First-principles data

Q: What does RPBE at r2SCAN's lattice give for Mg on Si's site next to P on Si's site in 4H-SiC in P63mc (4H polytype, charge -1, C1 symmetry)?
A: The shortest P–C bond length at the defect is 1.741 angstrom.